Computed values

| compound | space group | case | theory | remark | result |
|---|---|---|---|---|---|
| bare platinum(111) | - | tetrakis(dimethylamido)hafnium adsorbed on a full inhibitor layer of trimethoxy(propyl)silane (bound by Si(nPr)(OMe)3 → SiC6H15O3* + ½ H2; 1.8 per nm²), 1.67 nm² cell | optB88-vdW//r2SCAN+rVV10 | not checked against measurements | energy change on adsorption of the intact molecule (negative if bound) -1.01 eV |
| TiN (100), bare | - | thiophene adsorbed, 1.16 nm² cell | RPBE//r2SCAN+rVV10 | not checked against measurements | energy change on adsorption of the intact molecule (negative if bound) 0.38 eV |
| aqueous-phase reaction of In(OH)2(OIn(OH)2(H2O))(H2O) with H2O2 to give In(OH)2(OOH)(H2O) and In(OH)3(H2O) | - | undissociated molecules at 1 mol/L in pure water, no explicit solvent | ωB97M-V/SMD//B3LYP-D4 | checked against only a few measurements | ΔrG(25 °C) 43.7 kJ/mol; ΔE_elec of reaction 65.1 kJ/mol |
| A-lanthanum(III) oxide | - | vacancy–Ge defect pair (V_O–Ge_La), in its lowest form at each charge | HSE06 | an unsure charge correction; its two charges lie on unlike sites or axes; not checked against measurements | pressure coefficient of the energy separation from the VBM up to the (+3/+1) level -9 meV/GPa; rate of change with pressure of EC − ET for the (+3/+1) level 14 meV/GPa |
| B3 aluminium arsenide | - | Sb dopant on an Al site (Sb_Al) | HSE06 | - | (2+/1+) level relative to the valence band maximum 0.96 eV; (2+/1+) level's depth below the conduction band minimum 1.13 eV; (1+/0) level relative to the valence band maximum 1.39 eV; (1+/0) level's depth below the conduction band minimum 0.70 eV |
| Ge(GeH3)F2-GeH3 + CH3COOOH reaction (aqueous Ge-Ge oxidation, cluster model of Ge) | - | 3 further explicit waters, etchant at 1 mol/L, multistep oxidation | PBE0-D3(BJ)/SMD//B3LYP-D4 | this method missed its lab check; the change with temperature is unreliable; ωB97M-V's barriers for Ge and SiGe are far above those from measured etch rates | log₁₀(k_TST/s⁻¹) per bond (80 °C, [etchant] = 1 M) -2.9 |
| La,Si-codoped m-ZrO2 (P21/c), 12.5% La and 6.25% Si per cation site, compensating V_O on 3.12% of O sites | - | stress-free, one quasi-random Zr26La4Si2O62 cell | LDA | not checked against measurements; the polar phase is strongly distorted | ΔE vs. Pca2_1 11.4 meV per formula unit |
| aqueous-phase Si–N bond cleavage by H2O, aided by ethylenediamine, in the SiN_x model cluster Si(NH2)3-NH2 | - | 3 further explicit waters, etchant at 1 mol/L, associative path | PBE0-D3(BJ)/SMD//B3LYP-D4 | this method missed its lab check; ωB97M-V's Si-N barriers are far below those from measured etch rates | Gibbs free energy barrier at 25 °C (largest rise from the reactants or any preceding minimum) 51.0 kJ/mol; log₁₀(k_TST/s⁻¹) per bond (25 °C, [etchant] = 1 M) 3.9 |
| gaseous Mo(CO)(CNMe) | - | name: carbonyl(methyl isocyanide)molybdenum | B2GP-PLYP-D3(BJ)//ωB97X-D3(BJ) | not checked against measurements; spin-contaminated | vertical electron detachment energy of the anion 1.38 eV |
| XeF2 on H-terminated 4H-SiC(0001), all top-layer Si dangling bonds capped by H | - | coverage 1.02 per nm², intact | rev-vdW-DF2//r2SCAN+rVV10 | not checked against measurements; at best metastable, as a reacted form is lower in r2SCAN+rVV10 | electronic adsorption energy ΔE_ads, exothermic negative -0.17 eV |
| interstitial hydrogen in amorphous gallium zinc oxide (Ga:Zn = 2:1) | - | 168-atom sample no. 4 | r2SCAN + transition-state theory | a learned potential made the glass; not checked against measurements | D(H⁺)/D(D⁺) at 100 °C 1.6; D(H⁺)/D(D⁺) at 200 °C 1.5; D(H⁺)/D(D⁺) at 300 °C 1.4; D(H⁺)/D(D⁺) at 400 °C 1.4 |
| TDMAHf on a bare titanium (0001) surface | - | coverage 0.84 per nm², intact | r2SCAN+rVV10 | may include a change of the slab's magnetic state; the slab's magnetism is unchecked; the slab's magnetism is probably much exaggerated; at best metastable, as a reacted form is lower in r2SCAN+rVV10 | deformation energy of the substrate 1.51 eV; molecular deformation energy on adsorption 2.69 eV; ΔE_int of the deformed adsorbate and slab -7.31 eV; nonlocal vdW term of the adsorption energy -1.05 eV |
| beta-trisilicon tetranitride | - | Fe dopant on a Si site (Fe_Si), charge -1, spin 5/2, about Cs symmetry, nucleus: Si with 4 N at 1.69 to 1.75 Å, 3.11 Å from the atom with the most spin, mean of 2 alike | DD-PBE0 on HSE06 geometries | the isotropic part lacks core polarization | A_iso(²⁹Si) -2.13 MHz; axial spin-dipolar term b of the ²⁹Si A-tensor (A∥ = a_iso + 2b) -0.52 MHz |
| the gas-phase dissociation WF2Cl → WF2 + Cl | - | - | PBE0-D3(BJ)//ωB97X-D3(BJ) | not checked against measurements; a ground state's spin is unsure | energy required to break the bond at T = 0 K 4.22 eV |
| PtGe2 (platinum digermanide) | Pnnm, No. 58 | r2SCAN structure, axes c < a < b | HSE06 | - | Fermi velocity averaged over the Fermi surface 7.49 ×10⁵ m/s |
| CoSi2 (cobalt disilicide) | - | open [11-2] step on the (111) surface, fluorite structure, unreconstructed, terrace ending in a whole Si-Co-Si layer, one layer high, from the vicinal (132) surface with terraces 7.5 Å wide, second lowest-energy edge termination in PBEsol at midway chemical potentials, whose least coordinated atom is Si with 5 neighbours, stoichiometric | RPBE on rescaled PBEsol geometries | the same calculation in r2SCAN+rVV10 missed its lab check | step energy per repeat unit along the edge 1510 meV; E_step per unit length 228.9 meV/Å |
| anatase TiO2 | I41/amd | Cu on Ti's site, charge -2, spin 1/2, about C2v symmetry, nucleus: Ti with 6 O at 1.86 to 2.01 Å, 3.71 Å from the atom with the most spin, mean of 2 alike | DD-PBE0 on HSE06 geometries | - | spin density integrated over the atom's Voronoi cell 0.013 electrons |
| amorphous indium gallium oxide with an atomic In:Ga ratio of 3:1 | - | In atom (bonded to 6 O; 3.42 Å from the defect) at an O vacancy holding one H (charge +1; as H on metal; the missing O was bonded to 4 In; nearest metals In at 2.0 Å, In at 2.4 Å, In at 2.5 Å, In at 2.6 Å and In at 3.2 Å) | r²SCAN | not checked against measurements; a learned potential made the glass; without the cell's charged background, about 0.2 eV higher per unit of positive charge; with the core hole its sign may differ | In 1s binding energy shift without final-state effects, relative to the In average in the defect-free film -0.42 eV; initial-state In 1s core-level binding energy shift relative to the same atom in the defect-free structure -0.06 eV |
| bare amorphous HfO2 | - | reaction MoO2Cl2 → MoO2Cl* + Cl* (dissociative adsorption), 1.19 nm² cell | RPBE//r2SCAN+rVV10 | not checked against measurements; one patch of a glass that a learned potential made | ΔE from reactants at infinite separation to product -1.03 eV; reaction energy (from the separated reactants to the product, at the best site found) -1.71 eV |
| TaNi2TeSe | Pnma | r2SCAN structure, axes b < a < c | PBEsol | without dispersion, so weakly bound layers or chains may lie too far apart | Sharvin conductance per unit area through the (111) plane 0.410 ×10¹⁵ S/m² |
| a single Ru adatom on Mo(110) with Zn in a quarter of its top layer | - | - | RPBE | not checked against measurements; the added element's arrangement is assumed | minimum activation energy for surface diffusion by hopping 1.187 eV; Ea for exchange with a surface atom 0.910 eV |
| amorphous In-Ga-Zn oxide (In:Ga:Zn = 5:1:3) | - | Zn atom (bonded to 4 O; 3.95 Å from the defect) at interstitial H (charge -1; as a hydroxyl; nearest metals Zn at 2.5 Å, Zn at 2.6 Å, Zn at 2.6 Å, In at 2.9 Å and In at 2.9 Å) | r²SCAN | not checked against measurements; a learned potential made the glass; metals trap two of the electrons, and in HSE06 such forms are almost never as stable as charge +1; includes a lasting rearrangement of the glass; without the cell's charged background, about 0.2 eV higher per unit of positive charge; with the core hole its sign may differ | Zn 1s binding energy shift without final-state effects, relative to the Zn average in the defect-free film -0.13 eV; initial-state Zn 1s core-level binding energy shift relative to the same atom in the defect-free structure -0.03 eV |
| one N atom replacing one O atom in amorphous In-Zn oxide (In:Zn atomic ratio 2:1) | - | mean over sites | HSE06 | a learned potential made the glass; not checked against measurements, and a related check on crystals missed; the RPA puts such levels lower in energy | (1+/1-) level's depth below the conduction band minimum 0.24 eV |
| bare ruthenium(0001) | - | reaction Ru(dmbd)(CO)3 → Ru(dmbd)(CO)2* + CO* (Ru(dmbd)(CO)3 = tricarbonyl(2,3-dimethylbutadiene)ruthenium) at a full inhibitor layer of aniline (bound by aniline → C6H6N* + ½ H2; 1.9 per nm²), 1.57 nm² cell, gas at 10 Pa | transition-state theory on rev-vdW-DF2//r2SCAN+rVV10 | not checked against measurements; from a constrained structure, not a true saddle; the rate leaves out the wait in a deeper state, so may be far too fast; the top may be a constrained point on the way into the layer; with estimated vibrations | log10 of the rate constant from the adsorbed state in s⁻¹ at 250 °C 7.3 |